Simulation summary

When Hf2ZrTa3Ti6 [Cmmm] is calculated with PBEsol+DMFT, the computed band gap is 0.00 eV.

When Al2GaAs3 [R3] is calculated with PBEsol, the computed band gap is 1.03 eV.

We ran r²SCAN+D3(BJ) on antifluorite dicalcium germanide and found that its computed band gap is 0.80 eV.

We ran MGGAC on Al4NP2As [R3m] and found that its computed band gap is 0.77 eV.